First-principles data

outward migration of oxygen at the Co/Si-terminated (100) surface of CoSi, the most weakly bound atom of an adsorbed layer of 5.1 O atoms/nm² (4 per cell), with the others left on the surface, from its most stable site up to 2.15 Å deep to that on the surface / r2SCAN+rVV10 on rescaled rev-vdW-DF2 geometries (remark: not checked against measurements; the slab may have a lower magnetic state; the saddle leads to a state with another adatom moved) / ZPE-uncorrected overall barrier 0.22 eV